{"compound": "Mn2CoPtNi12", "space_group": "I4/mmm", "method": "GGA-PBEsol", "formation energy [eV per atom]": 0.0}
{"compound": "W3CrFe8", "space_group": "P3m1", "method": "GGA-PBE", "remark": "doubtful", "formation energy [eV per atom]": 0.0}
{"compound": "Sr2LaFe4O8", "space_group": "Cmmm", "method": "PBE+U", "formation energy [eV per atom]": -2.3}
{"compound": "Ni2Cr2O7", "space_group": "C2/m", "method": "PBE+U", "formation energy [eV per atom]": -1.5}
{"compound": "CrMoC2", "space_group": "P4/mmm", "method": "LAK", "remark": "doubtful: it includes the strain energy of another functional's geometry", "formation energy [eV per atom]": 0.1}
{"compound": "NbSTe", "space_group": "P3m1", "system": "ordered P3m1 structure with 20% unlike-atom pairs", "method": "PET-MAD-S 1.6 (machine-learned potential)", "remark": "doubtful: it includes the strain energy of another functional's geometry", "formation energy [eV per atom]": -0.8}
{"compound": "MgCO3", "space_group": "Pnma", "method": "SevenNet-l3i5 (machine-learned potential)", "formation energy [eV per atom]": -2.0, "experimental value": "MgCO3 (R-3c): formation enthalpy = -266 kcal/mol (298 K)"}
{"compound": "Mo3Mn3Pt2", "space_group": "P-6m2", "method": "GGA-PBEsol", "formation energy [eV per atom]": -0.1}